| formula | symmetry | case | theory | remark | result | experiment |
|---|---|---|---|---|---|---|
| ferberite (WFeO<sub>4</sub>) | - | gap: HSE06, wavelength: 589, thickness: 500 | r²SCAN+U with independent particles and HSE06's gap, where absorption reaches 1 per μm | by direct transitions alone, 0.24 eV above the indirect gap | photon energy at which absorption reaches 1 per μm 2.45 eV | - |
| GeTeSe | No. 11 | - | vdW-DF3-opt2 | - | density 5.77 g/cm³; energy above competing phases 71 meV/atom; states at Fermi level 0.05 per eV per atom | GeTeSe (α): density 5.6 g/cm³ |